Crystal & Symmetry & Case & Theory & Remark & Surface energy per unit area [J/m^2] \\
\hline
Sr11As6O2 & P-4m2 & (112) surface & DFT (r2SCAN) & may be polar & 0.68 \\